At the r²SCAN+rVV10 level, BaCuScS3 [Cmcm] shows a density of 4.49 g/cm³, an energy above competing phases of -72 meV/atom and a cohesive energy of 5.22 eV/atom.
According to r²SCAN, tetragonal Hf2 In1 Pd2 [P4/mbm] has a density of 12.06 g/cm³, an energy above competing phases of 9 meV/atom, a cohesive energy of 5.38 eV/atom and a states at Fermi level of 0.47 per eV per atom.
At the r²SCAN+D4 level, HfTi4Se10 [P-3m1] shows a density of 5.58 g/cm³, an energy above competing phases of 12 meV/atom and a states at Fermi level of 0.10 per eV per atom.
According to r²SCAN, NiZnAl4 [P4/mcc] has a density of 4.36 g/cm³, an energy above competing phases of 49 meV/atom, a cohesive energy of 3.64 eV/atom and a states at Fermi level of 0.33 per eV per atom.
According to r²SCAN+rVV10, orthorhombic samarium metaphosphate (SmP3O9) [C2221] has a density of 3.82 g/cm³ and an energy above competing phases of -8 meV/atom.
According to r²SCAN, ferroelectric LN [R3c] has a density of 4.64 g/cm³, an energy above competing phases of -27 meV/atom and a cohesive energy of 6.10 eV/atom. Experiment gives it a density of 4.628 g/cm³ (ilmenite, single crystal).
At the HSE06 level, tetragonal Bi2 Cl1 Nd1 O4 [P4/mmm] shows a density of 7.86 g/cm³ and an energy above competing phases of -56 meV/atom.
According to r²SCAN+rVV10, orthorhombic Au1 Ca1 [Cmcm] has a density of 7.95 g/cm³, an energy above competing phases of -41 meV/atom, a cohesive energy of 3.82 eV/atom and a states at Fermi level of 0.63 per eV per atom.